Simulation summary

Calculations on YAgSe2 (P-421m) with r²SCAN yield a rigidity modulus of 28 GPa and an E-modulus of 73 GPa. Calculations on CuZn2AlS4 (Pc) with r²SCAN yield a rigidity modulus of 36 GPa and an E-modulus of 95 GPa. Calculations on monoclinic Hf$_2$Zr$_2$WC$_5$ (C2/m) with r²SCAN yield a rigidity modulus of 198 GPa and an E-modulus of 477 GPa. With PBEsol, we obtain for tetragonal Ni$_2$Cu$_7$Be$_8$Pb (P4/nmm) a rigidity modulus of 49 GPa and an E-modulus of 128 GPa. Calculations on orthorhombic CsRbSn$_2$I$_6$ (Pmn2$_1$) with r²SCAN+rVV10 yield a rigidity modulus of 6 GPa and an E-modulus of 16 GPa. With r²SCAN, we obtain for triclinic La$_3$CmW$_6$O$_{24}$ (P1) a rigidity modulus of 31 GPa and an E-modulus of 80 GPa. Calculations on YScS3 (Pnma) with r²SCAN+rVV10 yield a rigidity modulus of 40 GPa and an E-modulus of 104 GPa. With r²SCAN+rVV10, we obtain for tetragonal InAlP$_2$ (P4$_1$2$_1$2) a rigidity modulus of 23 GPa and an E-modulus of 62 GPa. With r²SCAN, we obtain for trigonal LiCoNi (P$\bar{3}$m1) a rigidity modulus of 27 GPa and an E-modulus of 73 GPa. Calculations on trigonal Ba$_2$ThSn$_2$P$_4$ (P$\bar{3}$m1) with r²SCAN+rVV10 yield a rigidity modulus of 37 GPa and an E-modulus of 91 GPa. Calculations on hexagonal VRu$_3$Ir$_2$ (P$\bar{6}$2m) with r²SCAN yield a rigidity modulus of 196 GPa and an E-modulus of 492 GPa. With r²SCAN, we obtain for orthorhombic Ba$_3$Nd$_2$Ag$_2$O$_5$Te$_2$ (Cmc2$_1$) a rigidity modulus of 26 GPa and an E-modulus of 68 GPa. Calculations on rhombohedral Na$_{12}$Fe$_{12}$Te$_7$SeO$_{48}$ (R$\bar{3}$) with r²SCAN+rVV10 yield a rigidity modulus of 50 GPa and an E-modulus of 130 GPa. Calculations on monoclinic PbGaF$_7$ (P2$_1$/c) with r²SCAN+rVV10 yield a rigidity modulus of 47 GPa and an E-modulus of 114 GPa. Calculations on vimsite (CaB$_2$O$_2$(OH)$_4$) with r²SCAN yield a rigidity modulus of 42 GPa and an E-modulus of 106 GPa. With PBEsol, we obtain for triclinic Cu$_{15}$BeB$_{16}$PSe$_{31}$ (P1) a rigidity modulus of 55 GPa and an E-modulus of 139 GPa. With r²SCAN+rVV10, we obtain for orthorhombic Cs$_2$Li$_2$BeAl$_2$As$_4$ (Ibam) a rigidity modulus of 25 GPa and an E-modulus of 60 GPa. With r²SCAN+U+rVV10, we obtain for orthorhombic SrCuO$_2$ a rigidity modulus of 49 GPa and an E-modulus of 127 GPa. Calculations on CaMg5N4 (P63/mmc) with r²SCAN yield a rigidity modulus of 33 GPa and an E-modulus of 90 GPa. Calculations on tetragonal LiMgCuAl (I$\bar{4}$m2) with r²SCAN yield a rigidity modulus of 53 GPa and an E-modulus of 128 GPa. With r²SCAN+rVV10, we obtain for tetragonal Ba$_2$PtH$_4$ (I4/mmm) a rigidity modulus of 15 GPa and an E-modulus of 40 GPa. Calculations on orthorhombic CuAu$_3$Al$_2$ (Pmn2$_1$) with LDA yield a rigidity modulus of 39 GPa and an E-modulus of 110 GPa. Calculations on HfN (P63/mmc) with PBEsol yield a rigidity modulus of 188 GPa and an E-modulus of 462 GPa. When HfN (fcc, Fm-3m) is measured, the Young's modulus is 530 GPa. When HfN (rock salt, Fm-3m) is measured, the shear modulus is 174 GPa. Calculations on Li2GeSe3 (Cmc21) with r²SCAN yield a rigidity modulus of 13 GPa and an E-modulus of 33 GPa.